Calculated properties

* Zn2Ga2Al3 (C2/m), (100) surface plane, d_slab = 22.8 Å: BLYP density of states N(E) averaged over approximately E_F ± 0.2 eV 0.368 states/eV per atom
* BaAu4As2 (C2/m), (100) surface, 12.0 Å film: HSE density of states N(E) averaged over approximately E_F ± 0.2 eV 0.097 states/eV per atom
* Ge3C2 (Imm2), (110) surface plane, d_slab = 4.9 Å: LDA density of states N(E) averaged over approximately E_F ± 0.2 eV 0.283 states/eV per atom
* ZrIrSi (Pnma), (100) surface plane, d_slab = 9.8 Å: r²SCAN density of states N(E) averaged over approximately E_F ± 0.2 eV 0.474 states/eV per atom
* SrMgAu2Zn2 (P-3m1), (11-20) surface plane, d_slab = 6.7 Å: GGA-PBEsol density of states N(E) averaged over approximately E_F ± 0.2 eV 0.547 states/eV per atom
* RuRh2Co (P4/mmm), (110) surface plane, d_slab = 3.7 Å: LDA density of states N(E) averaged over approximately E_F ± 0.2 eV 1.772 states/eV per atom, near-E_F spin polarization -24.94 %, maximum spin magnetic moment on a single atom 1.700 μB
* FeAlGe (P4/nmm), (001) surface, 21.9 Å film: HISS density of states N(E) averaged over approximately E_F ± 0.2 eV 0.298 states/eV per atom
* Zr5RuCo4 (P4/mmm), (110) surface plane, d_slab = 4.5 Å: PBEsol+SOC density of states N(E) averaged over approximately E_F ± 0.2 eV 0.951 states/eV per atom, maximum spin magnetic moment on a single atom 0.009 μB
* Co4NiCu2 (R3m): r²SCAN density of states N(E) averaged over approximately E_F ± 0.2 eV 0.720 states/eV per atom, near-E_F spin polarization -62.85 %, maximum spin magnetic moment on a single atom 1.956 μB
* BaCoSi (P4/nmm), (100) surface plane, d_slab = 7.8 Å: r²SCAN+rVV10 density of states N(E) averaged over approximately E_F ± 0.2 eV 0.630 states/eV per atom, near-E_F spin polarization 4.84 %, maximum spin magnetic moment on a single atom 0.307 μB
* Sr8Ag (I4/mmm), (100) surface plane, d_slab = 20.5 Å: r²SCAN+SOC density of states N(E) averaged over approximately E_F ± 0.2 eV 1.228 states/eV per atom
* Ti3Ru (Cmcm), (010) surface plane, d_slab = 8.8 Å: r²SCAN density of states N(E) averaged over approximately E_F ± 0.2 eV 0.970 states/eV per atom
* NbTi2SnS8 (C2), two-dimensional crystal, 2L: r²SCAN+D3(BJ) density of states N(E) averaged over approximately E_F ± 0.2 eV 0.343 states/eV per atom
* niobium metal, (111)-cut slab, with a thickness of about 11 Å: rev-vdW-DF2 density of states N(E) averaged over approximately E_F ± 0.2 eV 0.886 states/eV per atom
* MnNiCu2 (I4/mmm): GGA-PBEsol density of states N(E) averaged over approximately E_F ± 0.2 eV 0.460 states/eV per atom, average Fermi velocity 4.886 10⁵ m/s, near-E_F spin polarization -4.25 %, G_Hill 68.53 GPa, E_Hill 181.4 GPa, second-order elastic constant C11 216.2 GPa
* YScAgCu (F-43m), (110) surface plane, d_slab = 4.8 Å: LDA density of states N(E) averaged over approximately E_F ± 0.2 eV 1.073 states/eV per atom